DFT results

## In6N3PAs2 (P31m), (10-10) face, film thickness 11.5 Å
HSE results
electron affinity: 4.65 eV